At the HSE06 level, the hexagonal Al1 Ni5(10-10) surface (space group P-62m, #189) (14.9 Å thick) (remark: doubtful) shows a WF of 4.2 eV. According to PBEsol, orthorhombic Au5 Sn1 Y6 (space group Cmmm, #65) has a density of states N(E) averaged over approximately E_F ± 0.4 eV of 0.735 states/eV per atom, a Hill shear modulus of 29.30 GPa, an E_VRH of 79.30 GPa, a Poisson's ratio (Hill) of 0.353, a longitudinal sound velocity v_l (polycrystalline) of 3.616 km s⁻¹ and a transverse sound velocity v_t of the polycrystalline aggregate of 1.723 km s⁻¹. At the r2SCAN level, the tetragonal Pt1 Sn4(100) surface (space group P4/nbm, #125) (9.7 Å thick) shows a density of states N(E) averaged over approximately E_F ± 0.2 eV of 0.370 states/eV per atom. At the r2SCAN level, the monoclinic Al2 Co2 Ni3(001) surface (space group C2/m, #12) (11.2 Å thick) shows a magnetic moment of 0.6 μ_B/atom.